Within MS2, Nb3Ru (Pm-3n) is found to have a density of electronic states g(E) within roughly 0.2 eV on either side of the Fermi level of 0.685 states/eV per atom.

rhombohedral Na2InBiI6 (R3, No. 146) ((0001)-plane biaxial strain: +0.5%) was studied in mBEEF, where its reciprocal of the direction-averaged inverse hole effective mass equals 0.466 m₀.